Computed values

With r2SCAN+rVV10, we obtain for CsAuP (C2/m) a static dielectric constant κ of 10.8.
Calculations on KICl$_2$ (potassium iododichloride) (P4/mmm) with r2SCAN+rVV10 yield a static dielectric constant κ of 9.3.